First-principles data

Crystal	System	Functional	Remark	Smallest-magnitude principal value of the ¹⁷O hyperfine tensor [MHz]	Intermediate-magnitude principal value of the ¹⁷O hyperfine tensor [MHz]	¹⁷O principal hyperfine coupling constant (largest in magnitude) [MHz]	Core-polarization contribution to the ¹⁷O isotropic hyperfine coupling constant [MHz]
baddeleyite-type HfO2	v_{O}–Al_{Hf} complex, charge 0, spin 1/2, on the O site with 3 Hf at a mean 2.08 Å, about C1 symmetry, nucleus: O with 3 Hf at 2.05 to 2.13 Å, 4.51 Å from the atom with the most spin	HSE06	-	-8.07	-8.40	-20.6	2.91
α-quartz SiO2	P_{Si}–Mg_{Si} complex, charge 0, spin 1/2, about C1 symmetry, nucleus: O with 1 Si at 1.56 Å and 1 Mg at 1.83 Å, 3.05 Å from the atom with the most spin	HSE06	HSE06, which gave the structure, may spread the hole too far	2.91	3.22	-11.0	3.83